Q: What does HISS+SOC give for the MgCd$_2$STe$_2$(010) surface (space group Cm) (6.6 Å film)?
A: The CBM depth below vacuum is 3.30 eV.

Q: What does HSE06 give for the (100) surface of SiSn (space group C2) (13.2 Å film, hydrogen-capped)?
A: The CBM depth below vacuum is 3.34 eV.